Task: estimate the HSE06+D3(BJ) result for a neutral Nb self-interstitial (Nbᵢ) in trigonal Hf₂Zr₂NbS₁₀ [P-3m1, No. 164] (45-atom cell, chemical potentials of the pure elements) (remark: doubtful: it includes the strain energy of another functional's geometry).
Answer: formation enthalpy 0.4 eV